## chromium(II) bromide (CrBr2) [Cmc21, orthorhombic]
r2SCAN+D3(BJ) results
remark: not the ground state
GH: 10.66 GPa
isotropic Young's modulus in the Voigt–Reuss–Hill (VRH) scheme: 27.08 GPa
largest single-site spin moment (m_max): 3.704 μB
νH: 0.271